Calculated properties

interstitial H near the interface of SiO2 on GaN(1-100) (0.1 Å into the amorphous SiO2 from interface 1, bonded to 1 O at charge +1, bonded to 1 Si at charge -1) was studied in hybrid DFT (HSE06) (remark: one site in one model; a metastable level; the H stays a proton, with its electrons on the stack's own atoms; this method missed its lab check; includes rebonding), where its vertical level above valence band of GaN (charge -1 to 0) equals 1.05 eV, its relaxation energy after the vertical transition (charge -1 to 0) equals 1.41 eV and its mass-weighted displacement ΔQ between the charge states (0/-1) equals 2.9 amu^½ Å. Within hybrid DFT (HSE06), a gallium vacancy near the interface of Al2SiO5 with the (0001) surface of GaN (d = 3.5 Å from interface 1 into GaN, (0001) Ga-face of GaN abutting Al2SiO5, NN: 4 N) (remark: one site in one model; a metastable level; this method missed its lab check) is found to have a vertical level above valence band of GaN (charge -1 to -2) of 2.51 eV, a relaxation energy after the vertical transition (charge -1 to -2) of 0.64 eV, a vertical level above valence band of GaN (charge -2 to -1) of 1.30 eV, a relaxation energy after the vertical transition (charge -2 to -1) of 0.57 eV and a mass-weighted displacement ΔQ between the charge states (-1/-2) of 1.9 amu^½ Å.